First-principles data

Within LAK on r²SCAN geometries, an O atom (bonded to 1 Ga and 2 Zn; to 1 In, 1 Ga and 1 Zn without the defect; 3.57 Å from the defect) at interstitial H (charge +1; as a hydroxyl; nearest metals In at 2.5 Å, Zn at 2.5 Å, Zn at 2.5 Å, Zn at 2.7 Å and In at 2.8 Å) in amorphous multicomponent oxide with In, Ga and Zn cations in a mole ratio of 1:1:4 (remark: such values missed their lab check; a learned potential made the glass; includes a lasting rearrangement of the glass) is found to have a ¹⁷O quadrupole coupling constant (C_Q) of 3.76 MHz. Within rev-vdW-DF2//r²SCAN+rVV10, bis(ethylbenzene)molybdenum adsorbed on a full inhibitor layer of butylphosphonic acid (bound by BuPO3H2 + OH* → PC4H10O3* + H2O; 5.4 per nm²) on a-Al₂O₃ (7.2 OH/nm²) (1.11 nm² supercell) (remark: not checked against measurements; crowded by its periodic images; one patch of a glass that a learned potential made; the reference layer relaxed to a lower form; the slab has a lower form) is found to have a molecular adsorption energy, E(surface + molecule) − E(surface) − E(molecule) of -0.70 eV. Within r²SCAN, Y2MgGe2 [P4/mbm] (r2SCAN structure) is found to have a resistivity–mean free path product for transport along a, constant-λ approximation of 46.3 ×10⁻¹⁶ Ω m², a c-axis ρ₀λ figure of merit in the constant-mean-free-path approximation of 23.7 ×10⁻¹⁶ Ω m² and a ρ×λ figure of merit (constant mean free path, from the isotropic average of the conductivity tensor) of 35.1 ×10⁻¹⁶ Ω m². Within rev-vdW-DF2, a (102)-oriented surface of dinickel silicide [Pnma, orthorhombic] (outer planes as cut: Ni2/Ni/Ni/Si at depths of 0.0/0.5/0.9/1.1 Å, axes: 5.0 × 3.7 × 7.0 Å) (remark: not checked against measurements) is found to have a surface energy per unit area of 2.2 J m-2. *COOH → *COH + *O over Rh(111) was studied in harmonic transition-state theory on optB88-vdW//rev-vdW-DF2 (remark: the same calculation in rev-vdW-DF2 missed its lab check on barriers), where its log₁₀ of the forward rate constant kf (s⁻¹) at 200 °C equals -3.5, its log₁₀ of the forward rate constant kf (s⁻¹) at 300 °C equals -0.6, its log₁₀ of the forward rate constant kf (s⁻¹) at 400 °C equals 1.4 and its log10 of the reverse rate coefficient in s⁻¹ per surface site at 300 °C, for unit coverages of the reacting species equals -1.6. an O vacancy in amorphous In-Ga-Zn oxide (In:Ga:Zn = 5:1:3) (Fermi level at the conduction band minimum, against ½O2) was studied in HSE06 (remark: a learned potential made the glass; not checked against measurements; some of its traps are shallow in r2SCAN, and may ionise in a larger cell), where its std. dev. of formation energy over sites, q = 0 equals 0.37 eV. C in an interstitial position (Cᵢ) in Al₂Ti intermetallic [Cmmm, orthorhombic] (in the setting with a < b) was studied in RPBE (remark: not checked against measurements), where its ΔEf relative to the most stable C site (Al-rich limit set by E_f = 0 for a native defect) equals 0.00 eV, its ΔEf relative to the most stable C site (Ti-rich limit set by E_f = 0 for a native defect) equals 0.00 eV and its E_f − E_f,min for C sites at mid-range chemical potentials equals 0.00 eV. the dissociative attachment process e + CHF₂OCH₃ → H⁻ + CHF₂OCH₂ in the gas phase (parent molecule: difluoromethyl methyl ether) was studied in PBE0-D3(BJ)//ωB97X-D3(BJ) (remark: not checked against measurements), where its thermochemical threshold Eth(0 K) equals 3.50 eV. a shorted capacitor of tetragonal (P4mm) PbTiO3 (001) between Pt(001) electrodes (17 cation planes thick, ending in TiO2, fcc Pt strained to fit the film, abrupt single-domain model, with Zr in place of all the outermost cations at its top interface, polarized away from the top interface, planes counted from the interface that the polarization points away from) was studied in r²SCAN+rVV10 (remark: not checked against measurements), where its Fermi-level density of states of cation layer 1 equals 0.025 per eV per cation, its Fermi-level density of states of cation layer 2 equals 0.0041 per eV per cation, its Fermi-level density of states of cation layer 3 equals 0.0015 per eV per cation, its Fermi-level density of states of cation layer 4 equals 7.9e-05 per eV per cation, its Fermi-level density of states of cation layer 5 equals 2.1e-05 per eV per cation and its Fermi-level density of states of cation layer 6 equals 2.4e-06 per eV per cation. Within r²SCAN, an In atom (bonded to 5 O at 2.11 to 2.27 Å) in amorphous In-Ga-Zn oxide (In:Ga:Zn = 2:1:1) (defect-free, quenched sample 5) (remark: such values missed their lab check, which had only other elements; a learned potential made the glass) is found to have a ¹¹⁵In nuclear quadrupole coupling constant (C_Q) of 236 MHz and an asymmetry parameter η of the electric field gradient tensor of 0.55. Within ωB97M(2)//PBE0-D3(BJ), the gas-phase reaction V(OiPr)4 → V(OH)(OiPr)3 + propene (remark: not checked against measurements) is found to have an enthalpy of activation, ΔH‡, at T = 298 K for one step of 244.1 kJ mol⁻¹. Within HSE06 on r²SCAN+rVV10 geometries, planar-constrained hexagonal h-AlN with 16.7% of the cations replaced by Li and 16.7% by V (no applied stress, one SQS realization with cell contents Al₃₂Li₈V₈N₄₈) (remark: this method missed its lab check; a structure wasn't relaxed in its final electronic state; an electronic state is unsure; a structure has almost no gap, so the k-mesh may be too coarse) is found to have a calculated energy gap (counting any defect levels) of 0.8 eV. fluorine atom adsorbed on the clean (101̄0) facet of GaN (areal density of adsorbates: 1.01 nm⁻²) was studied in HSE06-D3//r²SCAN+rVV10 (remark: not checked against measurements), where its adsorption energy (negative if bound) equals -3.74 eV and its adsorption energy relative to ½ F₂ equals -2.96 eV. The reaction BH3(g) → BH2* + H* (dissociative adsorption) at the two atoms of one dimer (bare Ge and bare Ge) on clean Ge(001)-2×1, strained by −1.5% in its plane (2.48 nm² cell) was studied in HSE06-D3(BJ)//r²SCAN+rVV10 (remark: r2SCAN+rVV10 missed its lab check on barriers), where its transition-state energy relative to the adsorbed state equals 0.14 eV and its transition state energy with respect to the isolated reactants equals -1.29 eV. the transfer of one hydrogen atom from adsorbed AlH(N(CH₃)₃) to the Al/Sc-terminated Al₃Sc(111) surface (leaving adsorbed Al(N(CH₃)₃)) was studied in optB88-vdW//rev-vdW-DF2 (remark: this method puts whole depositions too far uphill), where its energy change of the surface reaction, each species adsorbed on its own equals -0.26 eV. Within rev-vdW-DF2, Al(CH3CH(CH2)CH3)(EtCp) adsorbed on Al-terminated RuAl(100) is found to have a shortest interfacial Al–Ru bond, adsorbate Al to surface Ru of 2.51 Å, a shortest bond between an Al atom of the adsorbate and an Al atom of the surface of 2.53 Å, a shortest interfacial C–Al bond, adsorbate C to surface Al of 2.12 Å, a r_max(Al–C), adsorbate-internal bonds of 2.16 Å and a d_max(C-C) within the adsorbate of 1.60 Å. Within r²SCAN on r²SCAN+rVV10 geometries, a vacuum-separated ZrO₂ (100) slab containing 4 cation layers and constructed from the monoclinic structure (space group P21/c) (before adsorption) (remark: not checked against measurements) is found to have a surface energy per unit area (mean of both faces) of 1.7 J m-2, a ΔE vs. bulk monoclinic (P21/c) of 745.0 meV per cation and an abs. face-to-face vacuum-level offset of 0.02 eV. The reaction MoCl5 → MoCl4* + Cl* at a full inhibitor layer of CF3COOH (bound by CF3COOH → C2O2F3* + ½ H2; 5.6 per nm²) on pristine TiN(100) (1.78 nm² supercell, gas pressure 10 Pa) was studied in transition-state theory on r²SCAN+rVV10 (remark: not checked against measurements; from a constrained structure, not a true saddle; the final products' energy is unknown; with estimated vibrations), where its log10(r_net / s⁻¹) per site at 250 °C, competing reactions neglected equals -21.9, its log10(r_net / s⁻¹) per site at 400 °C, competing reactions neglected equals -17.6 and its log10(r_net / s⁻¹) per site at 550 °C, competing reactions neglected equals -14.7. Within RPBE on rescaled r²SCAN geometries, a freestanding 0.61-nm-diameter nanowire oriented along the [110] direction of zirconium nitride [Fm3̄m, cubic] (8 atoms per unit cell, composition Zr₄N₄) is found to have a smeared DOS at EF (Fermi level inside the gap) of 0.154 states/(eV atom). the gas-phase reaction Sn(nBu)Cl3 → SnHCl3 + C4H8 (C4H8: 1-butene) was studied in r²SCAN-D4//PBE0-D3(BJ) (remark: not checked against measurements), where its reaction enthalpy at 298 K equals 131.1 kJ mol⁻¹. A surface O atom (bonded to Si, and to Mo of the adsorbate; 0.9 Å below the adsorbate-free surface's top heavy atom) beside reacted Mo(NMe2)4 (split into C6H18MoN3 (on O) and C2H6N (on Si)) on dehydrated amorphous SiO₂ with strained, exposed Si sites and 1.4 free OH/nm² (adsorbed at an areal density of 0.69/nm²) was studied in r²SCAN+rVV10 (remark: one small patch, and a learned potential made the glass; the surface is metastable, as it has a lower form; other products may be lower), where its O–Si bond length equals 1.57 Å and its distance from surface O to the bonded Mo atom of the adsorbate equals 2.15 Å. Within scalar-relativistic r²SCAN, the K–Rh pair (neutral atoms, isolated) (lowest-energy electronic solution found, head-on encounter, energy as ECM) (remark: not checked against measurements) is found to have a distance of closest approach at 1000 eV of 0.575 Å and a distance of closest approach at 3000 eV of 0.3928 Å. the reaction TiBr2* + H* → TiBr* + HBr* on Si-terminated C49-TiSi2(021) (axes a < c < b) was studied in harmonic transition-state theory on RPBE//rev-vdW-DF2, where its log10 k_fwd (s⁻¹ per site, unit coverages) at 200 °C equals -0.8, its log10 k_fwd (s⁻¹ per site, unit coverages) at 300 °C equals 1.7, its log10 k_fwd (s⁻¹ per site, unit coverages) at 400 °C equals 3.4 and its log10 of the reverse rate coefficient in s⁻¹ per surface site at 300 °C, for unit coverages of the reacting species equals 10.1. silicon-doped tetragonal-phase Hf₀.₅Zr₀.₅O₂ (P42/nmc), doping level 9.38% of cation sites (no applied stress, one SQS realization with cell contents Zr₁₅Hf₁₄Si₃O₆₄) was studied in r²SCAN+rVV10 (remark: the tetragonal cell is distorted, and is tetragonal only on average), where its ECN of O equals 2.8 and its mean bond length at O sites equals 2.040 Å.